Crystal; Functional; Remark; ΔE_diss(0 K) [eV]
the gas-phase dissociation SiFClI2 → SiClI2 + F; B2GP-PLYP-D3(BJ)//ωB97X-D3(BJ); not checked against measurements; 6.20
the gas-phase dissociation WCl2Br3 → WCl2Br2 + Br; r2SCAN-D4//ωB97X-D3(BJ); not checked against measurements; 2.25
gas-phase dissociation toluene → CH2Ph + H; ωB97M-V//ωB97X-D3(BJ); not checked against measurements; 3.83
gas-phase dissociation Ga(NMe2)2 → Ga(NMe2) + NMe2; PBE0-D3(BJ)//ωB97X-D3(BJ); not checked against measurements; 1.00
gas-phase dissociation BiMe2 → BiMe + CH3; B2GP-PLYP-D3(BJ)//ωB97X-D3(BJ); not checked against measurements; 1.73
reaction Co(SiCl₃)(CO)(g) → Co(SiCl₃)(g) + CO(g); ωB97M-V//ωB97X-D3(BJ); not checked against measurements; 1.27
gas-phase dissociation Mo(NtBu)Cl → Mo(NtBu) + Cl; ωB97M-V//ωB97X-D3(BJ); "not checked against measurements; a ground state's spin is unsure"; 5.00
gas-phase dissociation GaMe2F → GaMe2 + F; r2SCAN-D4//ωB97X-D3(BJ); not checked against measurements; 5.77
vapor-phase elimination of atomic H from CHClI to give CClI; r2SCAN-D4//ωB97X-D3(BJ); not checked against measurements; 3.84
gas-phase dissociation TeMe(CF3) → TeMe + CF3; B2GP-PLYP-D3(BJ)//ωB97X-D3(BJ); not checked against measurements; 2.16
vapor-phase elimination of atomic Cl from RuCl₂Br to give RuClBr; CCSD(T)//ωB97X-D3(BJ); not checked against measurements; 2.44
gas-phase dissociation GeH3(OiPr) → GeH3 + OiPr; CCSD(T)//ωB97X-D3(BJ); not checked against measurements; 3.85